Simulation summary

When diffusion of the pair of substitutional Ru and a vacancy on Al sites along the Σ5 (210)[001] symmetric tilt grain boundary in L12 Al3Sc is calculated with DFT (r2SCAN) (remark: not checked against measurements; may depend on the cell's width), the migration barrier (along [1-20]) is 2.58 eV, the migration barrier in the easiest direction minus the bulk's is -0.42 eV and the migration barrier in the easiest direction minus the bulk's, plus the segregation energy is -2.31 eV.
When gaseous Al(SiH3)Cl2 (name: dichloro(silyl)aluminium) is calculated with G0W0@ωB97X-D3(BJ)//ωB97X-D3(BJ) (remark: not checked against measurements), the binding energy of occupied level 8 (counted from the highest, with levels of like energy grouped) is 18.3 eV and the binding energy of occupied level 9 (counted from the highest, with levels of like energy grouped) is 25.1 eV.
We ran transition-state theory on ωB97M-V//r2SCAN+rVV10 on the reaction O-HfCl3* + H2O → O-HfCl2(OH)* + HCl (co-reactant's ligand exchange; following O-H* + HfCl4 → O-HfCl3* + HCl; the grafted Hf is bonded to one O and one OH of the surface) on amorphous InGaZnO4 with 6.9 OH/nm² (1.16 nm² cell) (remark: r2SCAN+rVV10 missed its lab check on barriers; a higher saddle may lie on the way; one patch of a glass that a learned potential made; other bonds change too; the products lie above the transition state; the reference surface relaxed to a lower form; the saddle may be that of another motion) and found that its log10 of the rate of crossing the barrier in s⁻¹ (from the gas at 1 Torr, per free site, 400 °C) is 3.8, its log10 of the rate constant of crossing the barrier in s⁻¹ (from the adsorbed state, 100 °C) is -2.4, its log10 of the rate constant of crossing the barrier in s⁻¹ (from the adsorbed state, 200 °C) is 1.1, its log10 of the rate constant of crossing the barrier in s⁻¹ (from the adsorbed state, 300 °C) is 3.3 and its log10 of the rate constant of crossing the barrier in s⁻¹ (from the adsorbed state, 400 °C) is 4.9.
When the point defect Ba(In) in ordered In0.25Al0.75P (P-43m, no. 215) (an ordered alloy) is calculated with hybrid DFT (HSE06) (remark: a charge may not be stable; a further charge may be stable; not checked against measurements), the highest stable charge is 1 e.
When the reaction CuCl(NH3)2* + H* (on O) → Cu vacancy holding 1 H + CuCl(NH3)2(g) at a top Cu atom (originally bonded to 1 O) on Cu2O(111) at zero adsorbate coverage (1.24 nm² cell) is calculated with rev-vdW-DF2//r2SCAN+rVV10 (remark: not checked against measurements; a state may be metastable; another spin state is close in energy; its electronic state is in doubt), the desorption energy of the etch product is 2.75 eV.
We ran RPBE ΔSCF on r2SCAN+rVV10 geometries on a P atom (in Cl2P; bonded to 2 Cl, and to Ti of the surface) of reacted PCl3 (split into Cl2P (on Ti) and Cl (on Ti)) on TiN(100) (clean surface) (coverage 0.86 per nm²) (remark: its lab check passed, but had no case like this; other products may be lower) and found that its core-level P 2p3/2 binding energy (from the Fermi level, calibrated to one measured line) is 130.17 eV.
When Sc on Ga's site in zinc-blende GaP (F-43m) (in its lowest form at each charge) is calculated with DFT (r2SCAN) (remark: not checked against measurements), the isotropic principal value of the elastic dipole (positive if it expands the crystal) (charge 0) is 6.4 eV.
When one He atom in MgSiO3 with an amorphous structure (at one cell's bottleneck, in a ring of 2 Mg, 3 Si and 5 O atoms, centred 1.75 Å from the nearest atom of the undisturbed glass, closest contact He to O 2.10 Å) is calculated with r2SCAN on r2SCAN+rVV10 geometries (remark: not checked against measurements; a learned potential made the glass), the barrier to permeation (highest point of the easiest path through the glass, relative to the free gas) is 1.16 eV and the barrier to diffusion (highest point of the easiest path through the glass, relative to the lowest site) is 1.01 eV.
We ran HSE06 ΔSCF on an O atom (bonded to 3 Al at 1.77 to 2.09 Å; 0.4 Å into the amorphous Al2O3 from the interface) in a stack of non-crystalline Al2O3 layer over a non-crystalline In3GaZn2O8 underlayer (remark: atoms' shifts narrowly missed their lab check; one small model of the interface) and found that its core-level O 1s binding-energy shift (relative to the mean line inside the amorphous Al2O3) is -0.02 eV.
We ran DD-r2SCAN on the point defect P(O) in β-Ga2O3 (on the O site with 4 Ga neighbours at a mean 2.01 Å, and after taking an electron on the O site with 3 Ga neighbours at a mean 1.87 Å, net spin 0 μB at charge +7 and 1 μB at charge +6) (remark: it has rearranged away from the named sites; the same atoms are lower as another defect; one charge is never the lowest (negative U); an unsure charge correction) and found that its mass-weighted displacement ΔQ between the charge states (+7/+6) is 13.31 amu^½ Å and its largest displacement of an atom between the charge states (+7/+6) is 1.76 Å.
When CH3 on Ir(111) with 1.9 hfac nm⁻² preadsorbed (1.61 nm² cell, hfac: hexafluoroacetylacetonate) is calculated with rev-vdW-DF2, the net Bader charge on the adsorbate is -0.05 e, the work function change on adsorption is -0.12 eV and the highest harmonic wavenumber of the adsorbate is 3047 cm-1.
We ran DFT (r2SCAN) on the S(N)-V(B) complex in BN (F-43m, no. 216) (charge -2) and found that its Bader charge of N (mean over 3 atoms 2.0 Å from the defect's centre) is -2.19 e, its Bader charge of B (mean over 3 atoms 2.2 Å from the defect's centre) is 2.08 e, its Bader charge of B (mean over 6 atoms 2.6 Å from the defect's centre) is 2.20 e and its Bader charge of B (mean over 3 atoms 3.1 Å from the defect's centre) is 2.20 e.
We ran LAK on r2SCAN geometries on an In atom (bonded to 5 O; 3.89 Å from the defect) at an O vacancy (charge +2; the missing O was bonded to 2 In and 1 Ga; nearest metals Ga at 2.0 Å, In at 2.2 Å, In at 2.6 Å, In at 3.0 Å and Ga at 3.4 Å) in amorphous In-Ga-O with In:Ga = 2:1 (remark: such values missed their lab check, which had only other elements; a learned potential made the glass) and found that its quadrupole coupling C_Q of ¹¹⁵In is -146 MHz.
We ran HSE06 on r2SCAN geometries on an O atom (bonded to 3 Ga; 2.66 Å from the defect) at an O vacancy (charge 0; the missing O was bonded to 3 Ga; nearest metals Ga at 1.5 Å, Ga at 1.5 Å, Ga at 2.4 Å, Ga at 2.9 Å and Ga at 3.3 Å) in amorphous Ga-Zn oxide (Ga:Zn = 5:1) (remark: such values missed their lab check; a learned potential made the glass) and found that its quadrupole coupling C_Q of ¹⁷O is 6.03 MHz.
We ran DFT (PBEsol) on the band of the O-H stretch of OH bonded to Si and Y (one mode per cell) at the reacting site before the step Y-O-H* + HfCl4 → Y-O-HfCl3* + HCl (earlier: YCp3 binds at O-H and loses Cp as CpH, then H2O replaces the grafted group's Cp with OH, releasing CpH (twice)) on α-cristobalite SiO2(101) with 4.9 single silanols per nm² (1.6 nm² cell) (remark: one OH had gained or lost an atom beforehand, which the equation doesn't show) and found that its mean length of the stretching bonds is 0.971 Å.
When the reaction CHCHCHCHCHO* → CHCHCHCHCO* + H* on Pt(111) is calculated with rev-vdW-DF2 (remark: not checked against measurements), the reaction energy (each species adsorbed separately) is -0.53 eV.
We ran PBEsol on r2SCAN geometries on Ag migration by the interstitial mechanism in Ni3Si (Pm-3m) (remark: not checked against measurements) and found that its migration barrier (in all three dimensions) is 1.70 eV and its solution energy at the highest saddle (against bulk Ag) is 6.73 eV.
We ran hybrid DFT (HSE06) on an O vacancy near the interface of Al2O3/SiO2 on Si(001) (2.6 Å into the amorphous SiO2 from interface 4, the lower (001) face of Si against SiO2, at a site bonded to 2 Si) (remark: one site in one model; one charge is only metastable; the defect moves or rebonds away from this site; this method missed its lab check) and found that its transition level above valence band of Si (+1/0) is -0.57 eV, its transition level below conduction band of Si (+1/0) is 1.70 eV, its transition level above valence band of amorphous Al2O3 (+1/0) is 2.60 eV, its transition level below conduction band of amorphous Al2O3 (+1/0) is 2.84 eV, its transition level above valence band of amorphous SiO2 (+1/0) is 3.08 eV and its transition level below conduction band of amorphous SiO2 (+1/0) is 4.39 eV.
When TaN (P-6m2, no. 187) (WC-type structure, in shear on (11-20) along [0001], other stresses relaxed) is calculated with DFT (r2SCAN), the lowest phonon frequency (over a small supercell's wavevectors without the translations, negative if imaginary, at 14% shear strain) is 3.81 THz.
When a single Sb adatom on Cu(100) (unreacted with the surface) is calculated with RPBE (remark: the same calculation in r2SCAN+rVV10 missed its lab check), the binding energy against the free atom (positive if bound) is 3.02 eV.
We ran ωB97M-V with measured sublimation enthalpies and rev-vdW-DF2's formation energy of the solid on the reaction Mo((CH3)3CN)2(N(CH3)2)2(g) + Si2H6(g) → MoSi2(s) + (CH3)3CNH2(g) + CH3C(CH2)CH3(g) + 2 CH3NCH2(g) + 7/2 H2(g) + 1/2 N2(g) (remark: this method missed its lab check) and found that its reaction enthalpy at 298 K is -1.46 eV.
We ran DFT (r2SCAN) on Cl in hcp Ru at the symmetric tilt grain boundary with boundary plane (11-23) and rotation axis [1-100] (substituting for Ru 1.7 Å from the boundary plane, one solute atom per 0.83 nm²) (remark: this method missed its lab check) and found that its segregation energy from a substitutional site in bulk Ru (negative if bound) is -1.42 eV.
We ran hybrid DFT (HSE06) on the P(In)-P(In) complex in cubic InP (F-43m, no. 216) (charge +1, spin 1/2, about C1 symmetry, nucleus: P with 4 In at 2.56 to 2.59 Å, 4.21 Å from the atom with the most spin) (remark: this charge is never the stable one; the isotropic part lacks core polarization) and found that its isotropic ³¹P hyperfine coupling a is 95.1 MHz and its axial ³¹P hyperfine coupling b (A∥ = a + 2b) is 7.93 MHz.
We ran CCSD(T)//ωB97X-D3(BJ) on the gas-phase dissociative electron attachment e⁻ + BBr3(NHMe2) → BBr3⁻ + HNMe2 (remark: not checked against measurements) and found that its thermochemical threshold energy at 0 K is 0.63 eV.